According to r²SCAN+rVV10, the (10-10) face of beta-Si3N4, initially pristine, after hydrogen adsorption to a coverage of 1.5 atoms per nm² (1.32 nm² surface cell) has a mean Bader charge before the modification (surface N bonded to 1 H of the added atoms) of -2.28 e, a mean Bader charge after the modification (surface N bonded to 1 H of the added atoms) of -2.04 e, a mean length of the intact back bonds to Si before the modification (surface N bonded to 1 H of the added atoms) of 1.614 Å and a mean length of the intact back bonds to Si after the modification (surface N bonded to 1 H of the added atoms) of 1.697 Å.
At the r²SCAN+rVV10//rev-vdW-DF2 level, the reaction Ni(CH2CHCH2)(Cp)* + H* → Ni(Cp)* + CH3CHCH2* on Ni/Si-terminated NiSi(010) (axes b < a < c) (remark: the same calculation in rev-vdW-DF2 missed its lab check; a lower path, on which other bonds change too, may exist; the barrier may be far too high, as the path may not begin at the reactant's lowest pose; only an estimate, as no saddle converged) shows an activation barrier from the separately adsorbed reactants of 1.26 eV.
At the BEEF-vdW on rev-vdW-DF2 geometries level, an ordered monolayer of the carboxylic acid C7H5F9O2 (R-COOH → RCOO* + ½ H2, R = 1H,1H,2H,2H-perfluorohexyl) on pristine (110) face of RuAl (molecules packed at 2.28 per nm², 2 to a cell) (remark: not checked against measurements; r2SCAN+rVV10's magnetism here may be an artefact) shows a reaction energy per molecule (from the uncoated surface and the gas, negative if favourable) of -1.42 eV and a work function of the uncoated surface of 4.92 eV.
At the rev-vdW-DF2 with spin-orbit coupling level, AbbA–CaaC–AccA–CaaC-stacked 4L GaSe (atomic planes listed from the bottom, A/B/C for anions and a/b/c for cations) (remark: not checked against measurements) shows a mean electrostatic potential at layer 2's atoms minus layer 1's (from the bottom) of 37.4 mV, a mean electrostatic potential at layer 3's atoms minus layer 2's (from the bottom) of -1.7 mV and a mean electrostatic potential at layer 4's atoms minus layer 3's (from the bottom) of -12.1 mV.
According to PW6B95-D3(BJ)//ωB97X-D3(BJ), the gas-phase complex formed between In(CH3)3 and HN(CH3)2 before protolysis releases CH4 and leaves In(N(CH3)2)(CH3)2 (in the singlet electronic state) (remark: not checked against measurements) has an enthalpy at 298 K relative to the separated reactants of -69.1 kJ/mol.
At the r2SCAN level, a defect pair of germanium on the silicon site and a lithium interstitial defect (Ge_{Si}–Li_{i}) in alpha-quartz silica [P3221] (q = +1) shows a Bader charge of O (one atom 0.8 Å from the defect's centre) of -1.49 e, a Bader charge of O (one atom 2.3 Å from the defect's centre) of -1.45 e, a Bader charge of Si (one atom 2.3 Å from the defect's centre) of 3.25 e, a Bader charge of O (one atom 2.7 Å from the defect's centre) of -1.45 e, a Bader charge of O (one atom 2.8 Å from the defect's centre) of -1.64 e and a Bader charge of O (one atom 2.9 Å from the defect's centre) of -1.64 e.
At the HISS level, a Ge dangling bond (backed by three Ge) with added F near the interface of GeO2 on Ge(001) (model 2) (at a depth of 0.0 Å in the Ge from interface 2) (remark: one site in one model; the site was built around H, so may be tight; a lower structure may be missing; not checked against measurements) shows a binding energy (positive if bound) relative to a free F atom (charge 0 before and after) of 4.41 eV, a binding energy (positive if bound) relative to a free F atom (Fermi level at the VBM of Ge) of 4.41 eV, a binding energy (positive if bound) relative to a free F atom (Fermi level at mid-gap of Ge) of 4.20 eV and a binding energy (positive if bound) relative to a free F atom (Fermi level at the CBM of Ge) of 3.74 eV.
According to PBEsol, a single C adatom on the Ir(100) surface (remark: the same calculation in r2SCAN+rVV10 missed its lab check on barriers) has a hopping diffusion barrier in the easiest direction of 1.174 eV.
At the PBEsol on HSE06 geometries level, a defect pair of titanium on the aluminum site and yttrium on the aluminum site (Ti_{Al}–Y_{Al}) in wurtzite aluminum nitride [P63mc] (charge -1, spin 1, about Cs symmetry, nucleus: Al with 4 N at 1.83 to 1.91 Å, 3.17 Å from the atom with the most spin, mean of 2 alike) (remark: the isotropic part lacks core polarization) shows an isotropic ²⁷Al hyperfine coupling a of 5.74 MHz and an axial ²⁷Al hyperfine coupling b (A∥ = a + 2b) of 0.53 MHz.
At the rev-vdW-DF2 level, SiH2I2* on acac-precovered Si-terminated CoSi2(111) (3.4 acac per nm²) (1.49 nm² cell, acac: acetylacetonate) (remark: the surface itself rearranges; the layer rearranges into a lower form than its reference; the layer has a lower arrangement that the search missed) shows a I-Si bond length within the adsorbate of 2.47 Å and a Si-H bond length within the adsorbate of 1.49 Å.
According to DD-r²SCAN, a defect pair of silicon on the hafnium site and tin on the hafnium site (Si_{Hf}–Sn_{Hf}) in baddeleyite-type hafnium oxide (ground-state configuration in each charge state) (remark: its two charges lie on unlike sites or axes; not checked against measurements) has a transition level above valence band (0/-2) of 4.87 eV, a pressure coefficient of the transition level's height above the valence band (0/-2) of 41 meV/GPa and a pressure coefficient of the transition level's depth below the conduction band (0/-2) of -33 meV/GPa.
According to rev-vdW-DF2//r²SCAN+rVV10, SiH2I2 adsorbed on monolayer WS2 (freestanding) (molecular adsorption, coverage 0.72 nm⁻²) (remark: not checked against measurements) has an adsorption energy (negative if bound) of -0.43 eV.
At the RPBE ΔSCF on r²SCAN+rVV10 geometries level, a C atom (in C2H6N; bonded to 3 H and N; one of 2 alike) of the adsorbed product of the step SiMe3(NMe2) → SiMe3* + NMe2* on bare Rh(111) (coverage 1.01 per nm²) (remark: its lab check passed, but had no case like this; the product may have lower forms) shows a core-level C 1s binding energy (from the Fermi level, calibrated to one measured line) of 285.02 eV.
According to PBEsol, a 2-atom Re cluster on bare WC(0001), ending in W (lowest form found, unreacted with the surface) (remark: the same calculation in r2SCAN+rVV10 missed its lab check) has a binding energy per atom against isolated adatoms (positive if bound) of 0.00 eV, an energy to detach one atom as an isolated adatom of -0.01 eV, an energy per atom relative to the bulk metal of 1.72 eV and a binding energy per atom against free atoms (positive if bound) of 7.07 eV.
According to r²SCAN+rVV10 + harmonic transition-state theory on rescaled r²SCAN geometries and vibrations, F migration by the interstitial mechanism in Pd [Fm-3m] (under 1 bar of F2, as if the solution stayed dilute and no compound formed) (remark: not checked against measurements; run without spin, though r2SCAN would give the crystal moments) has a log10 of the permeability in atoms/(m s) (100 °C) of 1.6, a log10 of the permeability in atoms/(m s) (400 °C) of 9.3 and a log10 of the permeability in atoms/(m s) (800 °C) of 12.9.
According to harmonic transition-state theory on optB88-vdW//rev-vdW-DF2, the formation of Rh(CO)2* and Cl* from RhCl(CO)2* on the Al/Rh-terminated RhAl(110) slab with CH3CH(CH2)CH3 preadsorbed at a surface density of 3.0 nm⁻² (surface cell area 1.01 nm²) (remark: the same calculation in rev-vdW-DF2 missed its lab check on clean surfaces' barriers; may be too fast, as any rise to the separated fragments isn't counted) has a log10 of the forward rate constant in s⁻¹ (200 °C) of 13.0, a log10 of the forward rate constant in s⁻¹ (300 °C) of 13.1, a log10 of the forward rate constant in s⁻¹ (400 °C) of 13.1 and a log10 of the reaction probability per collision from the gas (300 °C, if the layer doesn't block it) of 0.0.